At the r²SCAN+rVV10 level, PbS(100) (Fm-3m) covered by SnF₃(100) (Fm-3m) shows a W_sep of 0.256 J/m^2, a minimum interfacial distance of 2.64 angstrom and an interface dipole Δ of 0.112 eV.
According to r²SCAN+rVV10, Si₃N₄(10-10) (P6₃/m) covered by TiO₂(100) (P4₂/mnm), coincidence cell 2 has a W_sep of 1.54 J/m^2, a minimum interfacial distance of 1.68 angstrom and an interface dipole Δ of -1.47 eV.
At the a dielectric-dependent hybrid + SOC level, KTaO3/BiGa0.25Sc0.75O3 on SrTiO3(001) (remark: this method failed a lab check: barrier for electrons) shows a conduction band discontinuity ΔEc (positive if higher in BiGa₀.₂₅Sc₀.₇₅O₃) of 0.798 eV.
At the r²SCAN+rVV10 level, Pm-3m KMgF3(110) on R3c BiFeO3(11-20) shows a W_sep of 1.85 J/m^2, a minimum interfacial distance of 2.00 angstrom and an interface dipole Δ of -0.333 eV.
According to r²SCAN+rVV10, ZnS(110) (F-43m) covered by Pt₃Si(10-1) (C2/m) (remark: this method failed a lab check: work of separation) has a W_sep of 1.45 J/m^2.
According to r²SCAN+rVV10 with HSE06 band edges, a ZnSiN₂(010) (Pna2₁)/Si₂N₂O(110) (Cmc2₁) heterostructure has a valence band discontinuity ΔEv (positive if higher in ZnSiN₂) of 0.743 eV and a conduction band discontinuity ΔEc (positive if higher in ZnSiN₂) of -1.03 eV.
According to DFT-r2SCAN, CN₃Ta₄ (No. 187) has a density of 14.77 g/cm^3, a ΔE vs. competing phases of 106 meV per atom, a cohesive energy (E_coh) of 7.81 eV per atom and an electronic density of states at the Fermi level N(EF) of 0.31 per eV per atom.
According to r²SCAN+rVV10, TlSe(110) (I4/mcm) covered by MgS(100) (Fm-3m) has a W_sep of 0.241 J/m^2, a minimum interfacial distance of 3.22 angstrom and an interface dipole Δ of 0.0875 eV.
According to DFT-r2SCAN, a CrIr electrode on a-HfSiO₄ (remark: a learned potential made the glass; this method failed a lab check: effective work function on HfO₂) has an effective gate work function φm,eff of 4.70 eV.
At the r²SCAN+rVV10 level, the Ca₂N/ML HfSe₂ junction shows an unrelaxed separation energy per unit area of 1.75 J/m^2, a height of the monolayer above the substrate surface of 2.51 angstrom, a contact work function of 3.57 eV and a ΔE_vac on adding the sheet of 1.12 eV.
According to r²SCAN+rVV10, CaO(100) (Fm-3m) covered by Mo(110) (Im-3m), coincidence cell 2 (remark: this method failed a lab check: work of separation) has a W_sep of 1.02 J/m^2.
According to r²SCAN+rVV10 with HSE06 band edges, a ZnO(11-20) (P6₃mc)/GaP(110) (F-43m) heterostructure, coincidence cell 2 has a valence band discontinuity ΔEv (positive if higher in ZnO) of -2.09 eV and a conduction band discontinuity ΔEc (positive if higher in ZnO) of -1.78 eV.